compound & symmetry & case & theory & remark & result \\
\hline
NiSi (nickel monosilicide) & Pnma & random substitution of silicon by sulfur, 6% of Si sites, equivalent to 3.1 per 100 total lattice sites & PBEsol & - & typical S–S nearest-neighbor distance 4.59 angstrom; typical separation of S from its nearest Si neighbour 2.73 angstrom; typical separation of S from its nearest Ni neighbour 2.20 angstrom; typical Si–Si nearest-neighbor distance 2.64 angstrom; typical separation of Si from its nearest Ni neighbour 2.27 angstrom; typical Ni–Ni nearest-neighbor distance 2.64 angstrom \\
Al (aluminum) & Fm3̄m & random substitution of aluminum by sulfur, defect-to-lattice-site ratio 5.8:100 & PBEsol & many defects may have changed form on relaxing & typical S–S nearest-neighbor distance 3.28 angstrom; typical separation of S from its nearest Al neighbour 2.36 angstrom; typical Al–Al nearest-neighbor distance 2.78 angstrom \\